HSE06 on r²SCAN geometries run on amorphous-phase InGaZnO₄, Ga atom (bonded to 4 O; 2.25 Å from the defect) at an O vacancy (charge 0; the missing O was bonded to 1 In, 2 Ga and 1 Zn; nearest metals In at 1.6 Å, Zn at 2.0 Å, Ga at 2.3 Å, Ga at 2.5 Å and Ga at 2.8 Å) (remark: such values missed their lab check; a learned potential made the glass) finished: ⁷¹Ga quadrupolar coupling constant C_Q = 40.3 MHz